First-principles data

Q: What does transition-state theory on rev-vdW-DF2//r²SCAN+rVV10 give for the reaction SiH2Cl2(g) → SiH2Cl* + Cl* (dissociative adsorption) at the two atoms of one dimer (bare Si and bare Si) on otherwise Br-terminated Si(001)-(2×1) (surface cell area 2.36 nm²) (remark: r2SCAN+rVV10 missed its lab check on barriers)?
A: The base-10 logarithm of the per-site rate (s⁻¹, per free site) of barrier crossing from the gas at 1 Torr and 400 °C is 4.0, the base-10 logarithm of the per-site rate (s⁻¹, per free site) of barrier crossing from the gas at 1 Torr and 600 °C is 3.4, the base-10 logarithm of the per-site rate (s⁻¹, per free site) of barrier crossing from the gas at 1 Torr and 800 °C is 3.1, the base-10 logarithm of the per-site rate (s⁻¹, per free site) of barrier crossing from the gas at 1 Torr and 1000 °C is 2.9, the log10(k/s⁻¹) from the adsorbed state at 400 °C is 11.2 and the log10(k/s⁻¹) from the adsorbed state at 600 °C is 11.5.